DFT results

compound & symmetry & experiment & functional & result \\
\hline
GaTaO₄ & C2/m & - & AK13 & average high-frequency dielectric constant 3.816; directionally averaged long-wavelength refractive index 1.953 \\
Ca₂CdTe₃ & P-3m1 & - & HSE06 & computed min. direct gap 2.380 eV; hole effective mass m_h* harmonically averaged over directions 0.429 m_0 \\
In₆AlP₅As₂ & R3m & - & r²SCAN & volume per atom 25.7 Å³ per atom \\
AlCu & P2₁/m & AlCu (η, C2/m): density 5.31 g/cm³ & r²SCAN & unit-cell parameter a 2.819 angstrom; lattice parameter b 3.990 angstrom; c-axis length 4.930 angstrom; density 5.651 g cm⁻³; mean nearest-neighbor separation 2.476 angstrom; conventional-cell β 106.4 deg \\